First-principles data

SnNb2GaSb2 in P-4m2
functional: r2SCAN
computed band gap: 0.00 eV

tetragonal V2LuYSe8 in I-4, #82, biaxially strained by +1.5% in the (001) plane, cell otherwise fixed
functional: PET-MAD-S 1.6 (machine-learned potential)
lowest optical phonon at the zone centre (negative if imaginary): 52.99 cm⁻¹

MoW3Ge8 in Immm
functional: r2SCAN
density: 11.29 g/cm³
mean distance to the nearest neighbour: 2.665 Å
lattice constant a: 4.700 Å
lattice constant b: 8.180 Å
lattice constant c: 9.399 Å
mean distance from W to its 10 nearest neighbours: 2.712 Å

cubic CoFeNbSi in F-43m, #216
functional: WC
net magnetic moment: 0.49 μB per atom